Computed values

Al2 Ru1 (space group I4/mmm), neutral Ru-on-Al antisite defect, periodic cell with 27 atoms by DFT-PBE → mean outward shift of the defect site's first shell of neighbours -0.009 Å, largest shift of a host atom 0.286 Å
Ga1 In1 Li3(11$\bar{2}$0) surface (space group R3m), film 9.0 angstroms in thickness by DFT-PBE → density of states within about 0.2 eV of the Fermi level 0.302 states/eV per atom
SnSi4C5 (space group R3m), In substituting for Si (site 3 of 4), 1 in 16 by DFT-PBEsol (remark: doubtful: the moment doesn't fit the electron count, so bands are partly filled on this k-mesh) → calculated widest gap near the Fermi level 1.089 eV, calculated gap between filled and empty levels 0.000 eV
Cu1 Fe1 Ni1 (space group P3m1) by DFT-PBEsol → volume 11 Å³/atom
RuSe$_{2}$ (ruthenium diselenide) (space group Pa$\bar{3}$) by DFT (LDA) → calculated smallest direct gap 0.539 eV
Ag1 Li3(0001) surface (space group P6$_{3}$/mmc), film 4.6 angstroms in thickness by WC → surface energy 0.8 J/m2
ordered TaW$_{0.5}$Mo$_{0.5}$C$_{2}$ (space group Amm2), neutral C-site vacancy (next to 1 Mo, 3 Ta and 2 W), periodic cell with 24 atoms by DFT-PBE → density of states within about 0.4 eV of the Fermi level 0.481 states/eV per atom
Sc5 Te2 V1 Zr1 (space group Amm2) by DFT (LDA) → volume 21 Å³/atom